We ran r2SCAN on Ce2Mg3Co2 (space group Cmmm, No. 65) and found that its atomic volume is 21.0 Å³ per atom.

When Ba2PtO2 (space group I4/m) is calculated with HSE06, the magnetization M is 0.00 Bohr magnetons per atom.

We ran r²SCAN disordered spins, mean field on spinel MnFe2O4 (space group Fd-3m) (transition: Curie) and found that its mean-field TC from the disordered local moment (DLM) state is 813 K.

When Rb2NbBr4F2 (space group C2/m, No. 12) is calculated with r²SCAN+rVV10, the magnetization M is 0.00 Bohr magnetons per atom.

When La2MnCrO6 (space group P21/c, No. 14) is calculated with r2SCAN, the mass per unit volume is 6.70 g cm⁻³ and the cohesive energy (E_coh) is 6.25 eV/atom.

We ran r2SCAN on LaNiGeN (space group P4/nmm) and found that its E_f is -0.97 eV/atom.

When BaHfWO6 (space group P312, No. 149) is calculated with PBE0, the magnetization M is 0.00 Bohr magnetons per atom.

We ran r2SCAN on Li2Mg4GeAs2 (space group P-3m1, No. 164) and found that its E_f is -0.70 eV/atom.

When BaSi2 (space group P63/mmc, No. 194) is calculated with r2SCAN, the E_f is -0.43 eV/atom. In experiments on BaSi2 (Pnma), the formation enthalpy is -36.6 kcal/mol (298 K).

When Cs2RbCoF6 (space group Fm-3m, No. 225) (no spin) is calculated with r²SCAN+U, the E_f is -2.75 eV/atom.

We ran r2SCAN on Rb5Al4F17 (space group P4/mmm) and found that its magnetization M is 0.00 Bohr magnetons per atom.

We ran r2SCAN on ThMnNiGe2 (space group I-4m2) and found that its mass per unit volume is 9.17 g cm⁻³, its energy above the convex hull of competing phases is 40 meV/atom and its electronic DOS g(EF) is 0.44 per eV per atom.

We ran r²SCAN+rVV10 on Cs2TcBr4Cl (space group P4/mmm, No. 123) and found that its atomic volume is 36.0 Å³ per atom.

We ran the learned potential PET-MAD, at its own relaxed structure and not DFT's on Ca6Ir2Al (space group Immm, No. 71) and found that its average atomic volume at the MLIP-relaxed geometry is 27.92 Å³ per atom, its formation energy from geometry optimization with a machine learning interatomic potential alone is -0.348 eV/atom and its MLIP E_hull (MLIP-relaxed structure) is 55 meV/atom.

When WB4 (space group P63/mmc, No. 194) is calculated with PBE, the E_f is -0.24 eV/atom.

We ran r2SCAN on Pd2BeSi (space group P21, No. 4) (no spin) and found that its E_f is -0.54 eV/atom.